[r2SCAN+rVV10] KI(100) covered by Ca3BiN(100): work of separation = 0.455 J/m², shortest distance across = 2.76 Å, interface dipole = 0.689 eV